When tetrakis(dimethylamido)hafnium adsorbed on a full inhibitor layer of dichlorodimethylsilane (bound by SiMe2Cl2 + H* → SiC2H6Cl* + HCl; 2.8 per nm²), less one molecule per cell, on amorphous SiO2 with 4.1 OH per nm² (1.45 nm² cell) is calculated with transition-state theory on optB88-vdW//r2SCAN+rVV10 (remark: not checked against measurements; one patch of a glass that a learned potential made; the slab has a lower form; with estimated vibrations), the Arrhenius activation energy for molecular desorption (250 °C) is 0.98 eV, the log10 of the rate constant for non-dissociative desorption in s⁻¹ at 150 °C is 7.4, the log10 of the rate constant for non-dissociative desorption in s⁻¹ at 250 °C is 9.6 and the log10 of the rate constant for non-dissociative desorption in s⁻¹ at 350 °C is 11.1.